{"compound": "amorphous InGaZnO4 of low density (4.75 g/cm³)", "system": "nearest metal to an H on metal at interstitial H (charge -1)", "method": "HSE06 on r2SCAN geometries", "remark": "such values missed their lab check; a learned potential made the glass; most sites include a lasting rearrangement of the glass; most sites probably have a lower form", "site-averaged magnitude of the ⁶⁷Zn NMR quadrupolar coupling C_Q (7 such Zn sites) [MHz]": 22.3, "minimum magnitude of the ⁶⁷Zn quadrupolar coupling constant C_Q over 7 sites where that atom is Zn [MHz]": 13.2, "⁶⁷Zn C_Q magnitude (max of 7 Zn sites) [MHz]": 54.4, "⁶⁷Zn NQCC (C_Q) magnitude scatter (1σ, N = 7 Zn sites) [MHz]": 14.5}